At the DFT-PBEsol level, YLa (P$\bar{6}$m2, no. 187) (+2.4% (0001) biaxial strain) shows a strain component in the direction normal to (0001) of -1.502 %.